thermal ALD of IrAl on Al/Ir-terminated IrAl(110) from IrF6, then Al(CH3)2Cl, then H2, doses: 10 Pa for 2 s then 100 Pa for 10 s then 100 Pa for 10 s, with 5 s purges by a mean-field microkinetic model on optB88-vdW//rev-vdW-DF2 (worse than guessing on published processes) (remark: this model missed its lab check; saturation is unsure, as dense layers rebuild the surface; self-limited growth, off the film's composition, with solid AlF3 favoured; the amount may depend on the film's assumed reach; the outcome rests on a by-product's vapour pressure, which is very unsure; the cycles swing, perhaps falsely, and their mean is taken) → net Al deposition per ALD cycle at 300 °C 0.34 atoms/nm²
thermal ALD of CuAl on Al/Cu-terminated η2-CuAl(001) (axes b < c < a) from Cu(P(CH3)3)Cp, then AlH3(N(CH3)3), doses: 10 Pa for 2 s then 100 Pa for 10 s, with 5 s purges by a mean-field microkinetic model on RPBE//rev-vdW-DF2 (worse than guessing on published processes) (remark: this model missed its lab check; the precursor already loosens a ligand as it lands; the model has no sink for the precursor's carbon, so any that stays limits growth; the cycles deposit an excess of the co-reactant's metal, off the film's composition; the amount may depend on the film's assumed reach; the co-reactant alone keeps depositing its own metal) → net Al deposition per ALD cycle at 200 °C 130000 atoms/nm², net Cu deposition per ALD cycle at 200 °C 20 atoms/nm², net Al deposition per ALD cycle at 300 °C 1.7e+06 atoms/nm², net Cu deposition per ALD cycle at 300 °C 21 atoms/nm², net Al deposition per ALD cycle at 400 °C 3.8e+06 atoms/nm², net Cu deposition per ALD cycle at 400 °C 21 atoms/nm²
thermal ALD of NiAl on Al/Ni-terminated NiAl(110) from Ni(iPr-amd)2, then AlH(CH3)2, doses: 10 Pa for 2 s then 100 Pa for 10 s, with 5 s purges, iPr-amd: N,N'-diisopropylacetamidinate by a mean-field microkinetic model on rev-vdW-DF2 (worse than guessing on published processes) (remark: this model missed its lab check; the precursor already loosens a ligand as it lands; the model has no sink for the precursor's carbon, so any that stays limits growth; saturation is unsure, as dense layers rebuild the surface; no growth of NiAl, with solid AlN favoured; that may be false, as this functional puts deposition too far uphill; not yet steady) → net Al deposition per ALD cycle at 200 °C 0.045 atoms/nm², net Ni deposition per ALD cycle at 200 °C 0.0085 atoms/nm²
thermal ALD of CuAl2 on Al/Cu-terminated θ-CuAl2(101) from Cu(P(CH3)3)(acac), then Al(CH3)3, then H2, doses: 10 Pa for 2 s then 100 Pa for 10 s then 100 Pa for 10 s, with 5 s purges, acac: acetylacetonate by a mean-field microkinetic model on rev-vdW-DF2 (worse than guessing on published processes) (remark: this model missed its lab check; growth from the precursor alone may be false; the precursor already loosens a ligand as it lands; the model has no sink for the precursor's carbon, so any that stays limits growth; saturation is unsure, as dense layers rebuild the surface; self-limited growth, off the film's composition, with solid C favoured) → net Al deposition per ALD cycle at 300 °C 0.19 atoms/nm², net Cu deposition per ALD cycle at 300 °C 0.42 atoms/nm²
thermal ALD of Ni2Al3 on Al-terminated Ni2Al3(10-11) from Ni(CH2CHCH2)Cp, then AlCl3, then H2, doses: 10 Pa for 2 s then 100 Pa for 10 s then 100 Pa for 10 s, with 5 s purges by a mean-field microkinetic model on r2SCAN+rVV10//rev-vdW-DF2 (worse than guessing on published processes) (remark: this model missed its lab check; growth from the precursor alone may be false; the model has no sink for the precursor's carbon, so any that stays limits growth; no growth of Ni2Al3, with solid C favoured; that may be false, as this functional puts deposition too far uphill) → net Al deposition per ALD cycle at 200 °C 0.00 atoms/nm², net Ni deposition per ALD cycle at 200 °C 0.00 atoms/nm², net Al deposition per ALD cycle at 300 °C 0.00 atoms/nm², net Ni deposition per ALD cycle at 300 °C 0.00 atoms/nm², net Al deposition per ALD cycle at 400 °C 0.00 atoms/nm², net Ni deposition per ALD cycle at 400 °C 0.00 atoms/nm²